formula, symmetry, system, theory, γ_surf [J m⁻²]
PdSc2Si2(100) slab, P4/mbm, film thickness 12.6 Å, r2SCAN, 1.67